Calculated properties

According to GGA-PBE, Ti6CN5 (C2/m) has a heat of formation of -1.62 eV per atom. At the SevenNet-0 (machine-learned potential) level, a (10-10) slab of Zr3CN2 (P-3m1) (11.3 Å film) shows a surface energy γ of 2.20 J m⁻². At the revPBE level, a (11-20) slab of intermetallic NiPt (R-3m) (8.0 Å film) shows a work function Φ of 4.42 eV. At the GGA-PBEsol level, a (111) slab of face-centered cubic Co (12.2 Å film) shows a work function Φ of 5.12 eV. In the lab, Co (fcc, Fm-3m) shows a work function of 5 eV. At the GGA-PBEsol level, the indium gallium antimonide InGaSb2 (P3m1) (remark: doubtful) shows an elastic stiffness c44 of 19.37 GPa, a Poisson's ratio (Voigt–Reuss–Hill average) of 0.278, a H_V (empirical estimate) of 3.622 GPa, a longitudinal wave velocity of the polycrystalline aggregate of 3.720 km s⁻¹, a shear sound speed (polycrystalline) of 2.064 km s⁻¹ and a θ_D from elastic constants of 216.6 K. At the GGA-PBEsol level, a (11-20) slab of niobium sulfide NbS (P-6m2) (6.5 Å film) shows a surface energy γ of 1.51 J m⁻². At the GGA-PBEsol level, Mn substituting for Mo in C15 ZrMo2 (Fd-3m) (1 in 16) shows a unit cell dimension a of 7.493 Å, an average distance from the dopant site to its 6 nearest neighbors of 2.596 Å and a lattice volume change on a per-atom basis of -1.263 %. According to PET-MAD-S 1.6 (machine-learned potential), Al5InP2As3Sb (P1) has a longitudinal wave velocity of the polycrystalline aggregate of 5.483 km s⁻¹, a shear sound speed (polycrystalline) of 3.094 km s⁻¹ and a θ_D from elastic constants of 355.5 K. According to GGA-PBE, the (10-10) surface of NbTa2O6 (P-3m1) (6.3 Å film) has a N(E) within ~0.2 eV of E_F of 0.417 states/eV per atom. At the r²SCAN level, a (0001) slab of zirconium carbide Zr3C2 (R-3c) (10.7 Å film) shows a surface energy γ of 1.16 J m⁻². According to GGA-PBE, the rubidium tungsten oxide RbW2O6 (Fd-3m) has a heat of formation of -2.15 eV per atom. At the r²SCAN level, a (100) slab of titanium vanadium oxide TiVO4 (P-42_1m) (6.8 Å film) (remark: doubtful) shows a N(E) within ~0.2 eV of E_F of 0.219 states/eV per atom and a degree of spin polarisation around E_F of 99.32 %. According to HSE06@PBE, the (11-20) surface of B2NP (P3m1) (5.8 Å film) has a calculated bandgap energy of 1.60 eV. According to GGA-PBEsol, a (010) slab of SnSiO4 (Cmmm) (16.1 Å film) has an ionisation energy of 7.18 eV. At the PBE+D3(BJ) level, a sheet of In2SeS (Cm) (2 layers) shows a calculated E_g (direct) of 1.249 eV. At the BLYP level, CdSrBa2Ge4Si (Cm) (remark: doubtful: it includes the strain energy of another functional's geometry) shows a mixing energy relative to Sr3CdGe4Si and Ba3CdGe4Si in the Cm structure of 2.207 meV per atom.